Within DFT (LDA), antipolar orthorhombic (Pbca) ZrO2 with La on 12.5% of the cation sites and compensating vacancies on 3.12% of the O sites, with the dopants filling adjacent cation planes in turn, normal to the polar phase's b axis (stress-free, Zr28La4O62 cell) (remark: not checked against measurements) is found to have a ΔE relative to the polar Pca2_1 phase of -6.3 meV per formula unit.
A vacancy–Si defect pair (V_{Co}–Si_{Co}) in hcp cobalt (#194) (in the most stable geometry along its diffusion pathway) was studied in RPBE (remark: a rival form or path lies close; this method missed its lab check), where its relaxation volume ΔV_rel equals -3.3 Å^3.
Within optB88-vdW//rev-vdW-DF2, atomic B adsorbed on Ru/Si-terminated CsCl-type RuSi(110) (remark: the same calculation in rev-vdW-DF2 missed its lab check) is found to have a formation energy relative to BH3(g) and H2(g) of -0.07 eV.
Within DFT (LDA), wurtzite Al0.75Sc0.25N with O on 6.25% of the anion sites and compensating vacancies on 2.08% of the cation sites ((0001) film at -1% biaxial strain, one quasi-random Al35Sc12N45O3 cell, single domain) (remark: not checked against measurements) is found to have a piezoelectric stress coefficient e33 of 1.99 C/m², a piezoelectric stress coefficient e31 of -0.75 C/m², a piezoelectric stress coefficient e15 of -0.36 C/m² and a piezoelectric modulus e31,f of a laterally clamped film of -1.74 C/m².
the aqueous cleavage of the Zn-O bond of Zn(OH)(H2O)2-OIn(OH)2(H2O) (a cluster model of an oxide of In, Ga, Zn or Sn, such as IGZO or ITO) by H3PO4 (3 further explicit waters, etchant at 1 mol/L, an alternative to the lowest path found, a path on which the metal first binds the new group) was studied in LC-ωPBE-D3(BJ)/SMD//B3LYP-D4 (remark: this method missed its lab check; the metal has fewer neighbors than in many solids, so may react far more easily than its film; the metal may hold too few waters; ωB97M-V's barriers on metals are below measured ones; forms with a further bridge, which can be much lower, were left out), where its ΔG‡(25 °C, largest rise from reactants or any earlier minimum) equals 38.2 kJ mol⁻¹.
Within DFT (r2SCAN), yttrium-doped HfO2 in the polar Pca2_1 phase, Y on 12.5% of cation sites with compensating V_O on 3.12% of O sites ((001) film, 0% epitaxial strain, one Hf28Y4O62 SQS supercell) (remark: not checked against measurements) is found to have an a lattice parameter of 5.261 Å, a unit-cell edge b of 5.069 Å and a c-axis length of 5.123 Å.
the gas-phase reaction Mo(MeCp)(CO)2(NO) + Si(NH2)4 → Mo(NH2)(CO)2(NO) + Si(NH2)3(cyclo[C(CH3)CHCHCHCH]) (second reactant: a molecular model of an amino group; surface modeled: silicon nitride) was studied in r2SCAN-D4//ωB97X-D3(BJ) (remark: not checked against measurements; another of the model's groups binds in the highest saddle, which may lie too low), where its H(TS) − ΣH(isolated starting reactants) at 298 K for step 1 of 2 on the singlet path equals 144.9 kJ mol⁻¹.
Within HSE06 on r2SCAN geometries, an O atom (bonded to 3 Zn; 3.72 Å from the defect) at interstitial H (charge -1; as a hydroxyl; nearest metals Zn at 2.4 Å, Zn at 2.4 Å, In at 2.5 Å, In at 2.6 Å and Zn at 3.4 Å) in indium zinc oxide (amorphous, 1 In per 3 Zn) (remark: such values missed their lab check; a learned potential made the glass; it may ionize in a larger cell; metals trap two of the electrons, and in HSE06 such forms are almost never as stable as charge +1; the sign means little, as η is near 1) is found to have a ¹⁷O quadrupole coupling constant (C_Q) of 3.34 MHz.